Computed values

| Crystal | Case | Functional | Remark | Result |
|---|---|---|---|---|
| a-In–Ga–Zn–O with cation ratio In:Ga:Zn = 2:1:2 | O atom (bonded to 1 In, 1 Ga and 1 Zn; 3.48 Å from the defect) at interstitial H (charge -1; as H on metal; nearest metals Zn at 1.6 Å, Ga at 1.8 Å, In at 3.0 Å, Zn at 3.5 Å and In at 3.5 Å) | r2SCAN meta-GGA | such values missed their lab check; a learned potential made the glass; usually not the lowest form at this charge; includes a lasting rearrangement of the glass | ¹⁷O quadrupole coupling C_Q (eQV_zz/h) 2.80 MHz; quadrupolar asymmetry 0.49 |
| amorphous InGaZnO4 quenched at 270 K/ps | O atom (bonded to 2 In, 1 Ga and 1 Zn; 2.87 Å from the defect) at an O vacancy holding two H (charge 0; as two H on metals; the missing O was bonded to 2 In and 2 Zn; nearest metals Zn at 1.8 Å, Zn at 2.0 Å, In at 2.2 Å, Ga at 3.4 Å and Ga at 3.5 Å) | r2SCAN meta-GGA | such values missed their lab check; a learned potential made the glass; includes a lasting rearrangement of the glass | ¹⁷O quadrupole coupling C_Q (eQV_zz/h) 1.98 MHz; quadrupolar asymmetry 0.40 |
| amorphous In-Ga-Zn oxide (In:Ga:Zn = 10:1:1) | O atom (bonded to 2 In and 1 Ga; 3.86 Å from the defect) at interstitial H (charge -1; as H on metal; nearest metals In at 1.9 Å, In at 2.2 Å, In at 2.5 Å, In at 3.4 Å and In at 3.6 Å) | HSE06 on r2SCAN geometries | such values missed their lab check; a learned potential made the glass; usually not the lowest form at this charge; includes a lasting rearrangement of the glass | ¹⁷O quadrupole coupling C_Q (eQV_zz/h) 5.89 MHz |
| a-In–Ga–Zn–O with cation ratio In:Ga:Zn = 3:1:2 | O atom (bonded to 2 In and 2 Zn; 3.01 Å from the defect) at an O vacancy holding one H (charge -1; as H on metal; the missing O was bonded to 2 In, 1 Ga and 1 Zn; nearest metals Ga at 1.9 Å, Zn at 1.9 Å, In at 2.1 Å, In at 2.3 Å and In at 3.7 Å) | r2SCAN meta-GGA | such values missed their lab check; a learned potential made the glass; metals trap two of the electrons, and in HSE06 such forms are almost never as stable as charge +1 | ¹⁷O quadrupole coupling C_Q (eQV_zz/h) 2.24 MHz; quadrupolar asymmetry 0.39 |
| Ga2O3 in the amorphous phase | O atom (bonded to 3 Ga; 3.54 Å from the defect) at interstitial H (charge +1; as a hydroxyl; nearest metals Ga at 2.3 Å, Ga at 2.3 Å, Ga at 2.8 Å, Ga at 2.8 Å and Ga at 3.2 Å) | LAK on r2SCAN geometries | such values missed their lab check; a learned potential made the glass | ¹⁷O quadrupole coupling C_Q (eQV_zz/h) 6.05 MHz |
| a-InGaO (In:Ga = 1:1) | O atom (bonded to 3 In and 1 Ga; 3.16 Å from the defect) at an O vacancy holding one H (charge +1; as H on metal; the missing O was bonded to 1 In and 3 Ga; nearest metals Ga at 1.8 Å, In at 2.0 Å, Ga at 2.5 Å, Ga at 2.7 Å and Ga at 3.0 Å) | HSE06 on r2SCAN geometries | such values missed their lab check; a learned potential made the glass | ¹⁷O quadrupole coupling C_Q (eQV_zz/h) 3.88 MHz |
| a-InZnO (In:Zn = 1:3) | O atom (bonded to 3 Zn; 3.41 Å from the defect) at an O vacancy (charge 0; the missing O was bonded to 1 In and 3 Zn; nearest metals Zn at 1.7 Å, In at 1.9 Å, Zn at 1.9 Å, Zn at 2.2 Å and Zn at 3.0 Å) | r2SCAN meta-GGA | such values missed their lab check; a learned potential made the glass; it may ionize in a larger cell | ¹⁷O quadrupole coupling C_Q (eQV_zz/h) 4.34 MHz; quadrupolar asymmetry 0.69 |
| a-In–Ga–Zn–O with cation ratio In:Ga:Zn = 1:3:2 | O atom (bonded to 1 In and 2 Ga; 2.94 Å from the defect) at interstitial H (charge -1; as H on metal; nearest metals Zn at 1.8 Å, In at 1.9 Å, Ga at 2.7 Å, In at 3.2 Å and Ga at 3.2 Å) | LAK on r2SCAN geometries | such values missed their lab check; a learned potential made the glass; usually not the lowest form at this charge | ¹⁷O quadrupole coupling C_Q (eQV_zz/h) 5.20 MHz |